First-principles data

Compound & Space group & System & Functional & Remark & Highest phonon wavenumber at q = 0 (without LO–TO splitting) [1/cm] & experiment \\
\hline
alpha-magnesium & - & ε$_{biax}$ = +3% in the (10$\bar{1}$0) plane & r²SCAN & without LO-TO splitting & 242 & unstrained Mg (hcp, P63/mmc): highest zone-centre phonon = 241 cm⁻¹ (290 K, Γ3+ mode, from force-constant fit to measured phonon data) \\
Ni$_3$CdO$_4$ & Pm$\bar{3}$m & - & CHGNet 0.3.0 (machine-learned potential) & without LO-TO splitting & 499 & - \\
cubic titanium disulfide & - & - & PBEsol & without LO-TO splitting & 381 & - \\
PbCdSSe & P-6m2 & - & PET-OMAD-S+D3(BJ) (machine-learned potential) & without LO-TO splitting & 239 & - \\